Calculated properties

Q: What does r2SCAN give for Fr6H2BrCl3 [Cm] (+3% biaxial strain in the (100) plane)?
A: The longest center-to-vertex distance in the Cl coordination polyhedron is 3.611 Å and the lattice strain perpendicular to the (100) planes is -3.570 %.

Task: estimate the HSE06+D3 result for chlorine monofluoride (ClF) [P2$_1$/c] (at 6 GPa).
Answer: longest center-to-vertex distance in the Cl coordination polyhedron 1.626 Å and dilatation ΔV/V -28.43 %

Q: What does r2SCAN give for InCl [Cmcm] (+1.5% biaxial strain in the (001) plane)?
A: The longest center-to-vertex distance in the Cl coordination polyhedron is 3.151 Å and the lattice strain perpendicular to the (001) planes is -1.539 %.

Task: estimate the HSE06 result for Cl2 Hf1 I4 Rb2 [C2/m] (+0.5% uniaxial strain parallel to [100]).
Answer: longest center-to-vertex distance in the Cl coordination polyhedron 2.424 Å

Q: What does r2SCAN give for Br2 Cl1 H1 K4 [P2/m] ((001) biaxial strain, ε = +1.5%)?
A: The longest center-to-vertex distance in the Cl coordination polyhedron is 3.146 Å and the lattice strain perpendicular to the (001) planes is -1.436 %.

Task: estimate the HSE06+D3 result for B2ClBr5 [Pm] (at 4 GPa).
Answer: longest center-to-vertex distance in the Cl coordination polyhedron 1.721 Å and dilatation ΔV/V -29.07 %